Compound, System, Functional, Remark, Result
a free-standing (001) film of 8 cation layers cut from monoclinic (P21/c) HfO2, with 2 × (O replaced by 2 F) on each face per 26 Å² cell, one-shot HSE06 on r2SCAN+rVV10 orbitals and geometries, this method missed its lab check; the k-mesh can miss a band edge, ionization energy (IE) from the bulk VBM to the mean vacuum level of the two faces 10.22 eV
"t-ZrO₂ (001) slab in vacuum (P42/nmc, 6 cation layers)", "hkl for a 3.6 × 3.6 × 5.2 Å cell, ε_biax = -3%, bare", HSE06 on r2SCAN+rVV10 geometries, this method missed its lab check; the k-mesh can miss a band edge, ionization energy (IE) from the bulk VBM to the mean vacuum level of the two faces 8.86 eV
"t-Hf₀.₅Zr₀.₅O₂ (001) slab in vacuum (P42/nmc, 6 cation layers)", "indices for lattice parameters 3.6, 3.6 and 5.2 Å, cation planes alternately Hf and Zr, 2×1 slab, pristine surfaces", one-shot HSE06 on r2SCAN+rVV10 orbitals and geometries, not checked against measurements; it may have no barrier to the lower form; only metastable; the k-mesh can miss a band edge, IP (average of both sides) 8.39 eV; EA (average of both surfaces) 3.08 eV; theoretical electronic band gap (counting any surface states) 5.31 eV